DFT results

formula, symmetry, functional, energy of formation [eV per atom]
monoclinic Nb2S3Se6V, "P21/m, #11", r2SCAN+D4, -0.78
rhombohedral B2BaO6Zr, "R-3, #148", r2SCAN meta-GGA, -3.18